crystal  symmetry  case  functional  result
CuZr  Pm-3m  +3% uniaxial strain along [111]  MACE-MPA-0 (machine-learned potential)  E(ε) − E(0) 6.131 meV atom⁻¹; axial stress under uniaxial loading (tensile positive) 3.690 GPa
TaRuGe  P-6m2  -  WC  N(E) within ~0.2 eV of EF 0.492 states/eV per atom; mean magnitude of the group velocity on the Fermi surface 5.907 10⁵ m/s; Hill shear modulus 88.76 GPa; VRH Young's modulus 236.6 GPa; second-order elastic constant C11 411.8 GPa; second-order elastic constant C12 238.2 GPa